Simulation summary

1. the reaction Si2H6* → 2 SiH3* on Ni/Si-terminated NiSi(111) precovered with 1.3 iPr-amd per nm², 1.54 nm² cell, iPr-amd: N,N'-diisopropylacetamidinate: r2SCAN+rVV10//rev-vdW-DF2 (remark: not checked against measurements; an adsorbed state may be short-lived) reaction energy E_rxn, non-interacting separate adsorbates -1.40 eV
2. dissociation of adsorbed CH3CH2CH2CH into adsorbed CH3CH2CH2C and H on Ir(100): RPBE//rev-vdW-DF2 (remark: not checked against measurements) reaction energy E_rxn, non-interacting separate adsorbates -0.61 eV
3. fragmentation of adsorbed CH3OH into CH3 and OH adspecies on Si-terminated Mo5Si3(110): rev-vdW-DF2 (remark: not checked against measurements) reaction energy E_rxn, non-interacting separate adsorbates -1.44 eV
4. the reaction Al(CH3CH(CH2)CH3)(EtCp)* → Al(EtCp)* + CH3CH(CH2)CH3* on Al-terminated Ni2Al3(10-11): RPBE//rev-vdW-DF2 (remark: this method puts whole depositions too far uphill; an adsorbate's ring lies on the surface, and has nearly left its metal) reaction energy E_rxn, non-interacting separate adsorbates -0.89 eV
5. N2H4* decomposition to 2 NH2* on the (211) surface of rhodium already carrying 1.7 cyclopentadienyl (Cp) groups per square nanometer, surface cell area 1.78 nm²: RPBE//rev-vdW-DF2 (remark: not checked against measurements; the search may have missed a lower arrangement of the layer) reaction energy E_rxn, non-interacting separate adsorbates -2.27 eV
6. a-Si2N2O, reaction Si-O + H2S → Si-SH + H-O of one molecule with one Si-O bond, single site chosen for a low-energy transition state: bond length 1.63 Å, Si under attack with 3 O and 1 N neighbors, departing O with 2 Si neighbors and a bond angle of 122°: rev-vdW-DF2 on r2SCAN+rVV10 geometries (remark: the same calculation in r2SCAN+rVV10 missed its lab check on reaction energies; a learned potential made the glass; the attacked bond doesn't fully break) ΔE_rxn (vs. free molecule + empty glass, negative = favourable) 0.29 eV
7. bare Al(111), reaction NH2* → NH* + H* (ligand's decomposition on a metal; following NH3 → NH2* + H), 1.10 nm² cell: r2SCAN+rVV10 (remark: not checked against measurements) reaction energy, E(products) − E(reactants) -0.32 eV
8. CH* → C* + H* on Al/Ru-terminated RuAl(110): r2SCAN+rVV10//rev-vdW-DF2 (remark: not checked against measurements; the slab's lower magnetic state isn't used) reaction energy E_rxn, non-interacting separate adsorbates -0.11 eV
9. Si(100)(2×1) with two H atoms per dimer (one on each Si), etch step (*Si)2(*SiH)SiH + H(g) → (*Si)(*SiH)SiH2 + *Si• (H• breaking the Si-Si back bond; biaxially strained by +2%), 1.23 nm² surface cell: rev-vdW-DF2//r2SCAN+rVV10 (remark: not checked against measurements) reaction energy ΔE_r (product relative to isolated reactants) -1.10 eV
10. amorphous SiO2 containing one OH for every six silicon atoms (simulated as Si36O75H6), reaction Si-O + H2S → Si-SH + H-O of one molecule with one Si-O bond, average of 3 typical bonds: rev-vdW-DF2 on r2SCAN+rVV10 geometries (remark: the same calculation in r2SCAN+rVV10 missed its lab check on reaction energies; the glass is a bond-switching model; at some sites the attacked bond doesn't fully break) ΔE_rxn (vs. free molecule + empty glass, negative = favourable) 1.44 eV
11. Ge(111), with one H on each top Ge atom, etch step (*Ge)3Ge(NH2) + HCl(g) → (*Ge)2GeCl(NH2) + *GeH (HCl breaking the Ge-Ge back bond), 1.25 nm² cell: HSE06-D3(BJ)//r2SCAN+rVV10 (remark: not checked against measurements) ΔE from the separated reactants to the product 0.33 eV
12. amorphous SiOCN with 11% H (modelled as Si40O40N18C10H14), reaction Si-O + HCl → Si-Cl + H-O of one molecule with one Si-O bond, mean over 3 typical bonds: rev-vdW-DF2 on r2SCAN+rVV10 geometries (remark: the same calculation in r2SCAN+rVV10 missed its lab check on reaction energies; the glass is a bond-switching model; many such bonds gave no path; at some sites the attacked bond doesn't fully break) ΔE_rxn (vs. free molecule + empty glass, negative = favourable) 1.61 eV
13. SiH3CH3* dissociation to SiH2CH3* and H* on the Co/Si-terminated CoSi(100) surface at a preadsorbed CO coverage of 3.4 nm⁻², surface cell area 1.17 nm²: rev-vdW-DF2 (remark: not checked against measurements) reaction energy E_rxn, non-interacting separate adsorbates -0.19 eV
14. reaction NO* → N* + O* on Al/Cu-terminated η2-CuAl(001) (axes b < c < a): r2SCAN+rVV10//rev-vdW-DF2 (remark: not checked against measurements) reaction energy E_rxn, non-interacting separate adsorbates -2.57 eV
15. a-Y2O3, reaction Y-O + HCl → Y-Cl + H-O of one molecule with one Y-O bond, average of 3 typical bonds: PBE0-D3(BJ) on r2SCAN+rVV10 geometries (remark: the same calculation in r2SCAN+rVV10 missed its lab check on reaction energies; a learned potential made the glass; the search is unsure in glasses with a metal; at some sites the attacked bond doesn't fully break; at some sites it includes a lasting rearrangement of the glass) ΔE_rxn (vs. free molecule + empty glass, negative = favourable) -0.69 eV
16. clean bixbyite In2O3(111), ligand transfer O* + NbCl5 → O-NbCl4* + Cl*, which hands Cl to a top In atom (originally bonded to 5 O), 1.78 nm² surface cell: HSE06-D3(BJ)//r2SCAN+rVV10 (remark: not checked against measurements; a halogen has also taken the site of a surface O) energy change of reaction from isolated reactants to product, best site found -3.85 eV
17. the reaction Al(Me-amd)(C2H5)* → Al(Me-amd)* + C2H5* on Al/Cu-terminated θ-CuAl2(101), Me-amd: N,N'-dimethylacetamidinate: RPBE//rev-vdW-DF2 (remark: this method puts whole depositions too far uphill) reaction energy E_rxn, non-interacting separate adsorbates 0.07 eV
18. a-Zr2Al2O7, reaction Zr-O + H2 → Zr-H + H-O of one molecule with one Zr-O bond, min. found across such bonds: PBE0-D3(BJ) on r2SCAN+rVV10 geometries (remark: the same calculation in r2SCAN+rVV10 missed its lab check on reaction energies; a learned potential made the glass; the search is unsure in glasses with a metal; the attacked bond doesn't fully break) ΔE_rxn (vs. free molecule + empty glass, negative = favourable) 0.40 eV
19. the reaction N2O* → NO* + N* on Ru(0001) precovered with 9.8 O per nm², 1.02 nm² cell: rev-vdW-DF2 (remark: not checked against measurements) reaction energy E_rxn, non-interacting separate adsorbates -0.93 eV
20. dissociation of adsorbed AlH3I into AlH3* and I* on Al-terminated ZrAl3(110) (D0₂₃ structure): optB88-vdW//rev-vdW-DF2 (remark: this method puts whole depositions too far uphill) reaction energy E_rxn, non-interacting separate adsorbates -0.36 eV
21. surface reaction Si3H8* → SiH3SiH2SiH2* + H* on silicon-terminated TaSi2(10-12) precovered with 3.9 N(CH3)2/nm², surface cell area 1.53 nm²: optB88-vdW//rev-vdW-DF2 (remark: not checked against measurements; an adsorbed state may be short-lived; it may split as it lands; the surface itself rearranges; the layer rearranges into a higher form than its reference, and a lower one may exist) reaction energy E_rxn, non-interacting separate adsorbates -0.05 eV
22. hydroxylated α-cristobalite SiO2(101) with 4.9 single silanols per nm², reaction O-SiH2(NEt2)* + OH → O-SiH(NEt2)(OH)* + H (ligand's substitution by a radical; following O-H* + SiH2(NEt2)2 → O-SiH2(NEt2)* + HNEt2; the grafted Si is bonded to one O of the surface), 1.63 nm² surface cell: RPBE//r2SCAN+rVV10 (remark: not checked against measurements) E_rxn (separated products vs. separated reactants) -1.54 eV, E_rxn with the gaseous product still adsorbed, relative to the separated reactants -1.46 eV
23. dissociation of adsorbed CHCHC into adsorbed CHC and CH on the Ru/Si-terminated (110) surface of CsCl-structured RuSi bearing 14.4 Si atoms per nm², surface cell area 0.97 nm²: RPBE//rev-vdW-DF2 (remark: not checked against measurements; the surface itself rearranges; an adsorbed state may be short-lived; the products may have a lower form, or attract) reaction energy E_rxn, non-interacting separate adsorbates 0.17 eV
24. (010)-oriented β-Ga2O3 with a hydroxylated surface, 5.8 terminal and 5.8 bridge-bonded OH per nm², reaction O-H* + In(acac)3 → O-In(acac)2* + Hacac (first ligand exchange), 1.37 nm² surface cell: ωB97M-V//r2SCAN+rVV10 (remark: not checked against measurements) E_rxn (separated products vs. separated reactants) -0.93 eV, reaction energy from separated reactants to separated products, best site found -1.42 eV, E_rxn with the gaseous product still adsorbed, relative to the separated reactants -1.82 eV, energy required to desorb the gaseous product 0.89 eV
25. the reaction CHC* → CH* + C* on Si/Ti-terminated Ti5Si3(0001): optB88-vdW//rev-vdW-DF2 (remark: not checked against measurements; the program warned about an electronic state; an adsorbed atom has sunk below the surface) reaction energy E_rxn, non-interacting separate adsorbates -2.00 eV
26. step in which adsorbed HCOOH and adsorbed Br react to give adsorbed HCOO and adsorbed HBr on W(110): optB88-vdW//rev-vdW-DF2 (remark: not checked against measurements) reaction energy E_rxn, non-interacting separate adsorbates 1.38 eV
27. clean MgO(100) surface, etch step SF4(g) → F (on 1 Mg) + SF3 (on 2 Mg and 1 O), with the surface's Mg-O parted (SF4 breaking its S-F bond), 1.41 nm² surface cell: r2SCAN+rVV10 (remark: not checked against measurements) reaction energy ΔE_r (product relative to isolated reactants) -0.98 eV
28. wurtzite-type ZnO(10-10), clean surface, ligand transfer O* + SOBr2 → O-SOBr* + Br*, which hands Br to a top Zn atom (originally bonded to 3 O), 1.34 nm² surface cell: r2SCAN+rVV10 (remark: not checked against measurements) energy change of reaction from isolated reactants to product, best site found -3.19 eV
29. H2* → 2 H* on EtCp-precovered Mo(110) (2.3 EtCp/nm²), surface cell area 1.75 nm²: optB88-vdW//rev-vdW-DF2 (remark: not checked against measurements; an adsorbed state may be short-lived; it may split as it lands) reaction energy E_rxn, non-interacting separate adsorbates -1.23 eV
30. a-As2Se3, reaction As-Se + NH3 → As-NH2 + H-Se of one molecule with one As-Se bond, single 2.46 Å bond picked for low TS energy, attacked As 3-fold coordinated by Se, leaving Se 2-fold coordinated by As, bond angle at that Se 91°: PBE0-D3(BJ) on r2SCAN+rVV10 geometries (remark: the same calculation in r2SCAN+rVV10 missed its lab check on reaction energies; a learned potential made the glass) ΔE_rxn (vs. free molecule + empty glass, negative = favourable) 0.30 eV
31. a-Hf2Si2O5N2, reaction Hf-N + HCl → Hf-Cl + H-N of one molecule with one Hf-N bond, attack at Hf bearing 3 O and 2 N, at one 2.01 Å bond selected for a low-energy TS, leaving N attached to 4 Hf with its other bonds at 96°, 103° and 151° to this one: PBE0-D3(BJ) on r2SCAN+rVV10 geometries (remark: the same calculation in r2SCAN+rVV10 missed its lab check on reaction energies; a learned potential made the glass; other bonds change too; the search is unsure in glasses with a metal; the molecule falls apart with no barrier; the attacked bond doesn't fully break) ΔE_rxn (vs. free molecule + empty glass, negative = favourable) -1.30 eV
32. step in which adsorbed CH3NC(CH3)O and adsorbed O react to give adsorbed CH3C(O)NCH2 and adsorbed OH on Cu(111): rev-vdW-DF2 (remark: not checked against measurements) reaction energy E_rxn, non-interacting separate adsorbates 0.18 eV